Computed values

Task: estimate the vdW-DF-cx result for AlCuPdRh (F-43m) (biaxial ε∥ = +3%, (111) plane).
Answer: density of states within about 0.2 eV of the Fermi level 0.277 states/eV per atom, mean Fermi velocity 6.286 10⁵ m/s, energy relative to the unstrained cell 26.06 meV/atom and mean in-plane stress, positive in tension 10.08 GPa

Q: What does HSE06 give for InIrMn2 (F-43m) (remark: not the ground state)?
A: The density of states within about 0.2 eV of the Fermi level is 0.289 states/eV per atom, the spin polarisation near the Fermi level is 15.50 %, the shear modulus (Hill average) is 37.51 GPa, the Young's modulus (Hill average) is 102.7 GPa, the elastic constant C11 is 137.2 GPa and the elastic constant C12 is 126.9 GPa.

Q: What does PBEsol give for CoRh7 (Fm-3m) (remark: not the ground state)?
A: The density of states within about 0.2 eV of the Fermi level is 1.339 states/eV per atom, the spin polarisation near the Fermi level is 1.64 %, the shear modulus (Hill average) is 158.4 GPa, the Young's modulus (Hill average) is 399.2 GPa, the elastic constant C11 is 426.1 GPa and the elastic constant C12 is 202.2 GPa.

Q: What does rVV10 give for In3Te4 (R-3m) (-1.5% uniaxial strain along [1-100])?
A: The density of states within about 0.2 eV of the Fermi level is 0.270 states/eV per atom, the energy relative to the unstrained cell is 1.069 meV/atom and the uniaxial stress, positive in tension is -0.729 GPa.